[SevenNet-l3i5 (machine-learned potential)] rhombohedral Co₂PdNiTe₆ in R3, #146, neutral Pd_Co (next to 1 Pd and 6 Te), 30-atom supercell, elemental reference states: ΔEf = -0.6 eV
[r²SCAN] hexagonal TiZnGa in P6̄m2, #187, neutral Ga_Ti, 36-atom supercell, elemental reference states: ΔEf = 1.7 eV
[HSE06] orthorhombic Ti₅TaAl₆ in Cmmm, #65, neutral V_Ti (next to 8 Al and 4 Ti), 36-atom supercell, elemental reference states (remark: doubtful: it includes the strain energy of another functional's geometry): ΔEf = 2.2 eV
[PET-OMAD-S (machine-learned potential)] Rh2InP in Pmmn, neutral Rh vacancy, 32-atom cell, from the pure elements: ΔEf = 1.7 eV